Bi$_{2}$CCa$_{6}$O (Fm$\bar{3}$m) / r2SCAN+rVV10 / formation energy per atom -1.3 eV atom⁻¹
lead hafnate (R$\bar{3}$c) / r2SCAN+rVV10 / formation energy per atom -2.8 eV atom⁻¹
Pd$_{2}$S$_{4}$SnW (I$\bar{4}$2m) / r2SCAN+rVV10 / formation energy per atom -0.4 eV atom⁻¹
ClF$_{4}$K$_{2}$Tl (P4/mmm) / DFT-r2SCAN / formation energy per atom -2.3 eV atom⁻¹